First-principles data

r2SCAN molecular dynamics gives one impact of a neutral 8 eV He atom on uncovered W(100) substrate (normal impact, aim point at in-plane distances of 1.29 and 1.64 Å from two outermost-layer W atoms, sample at 0 K, depths referenced to the topmost host atom, negative outward) (remark: one trajectory, not a mean) a kinetic energy of the projectile at t = 0.7 fs of 7.95 eV, a kinetic energy of the projectile at t = 4 fs of 7.81 eV, a kinetic energy of the projectile at t = 7.4 fs of 7.45 eV, a kinetic energy of the projectile at t = 10.9 fs of 6.51 eV, a kinetic energy of the projectile at t = 14.9 fs of 3.46 eV and a kinetic energy of the projectile at t = 20.6 fs of 2.19 eV.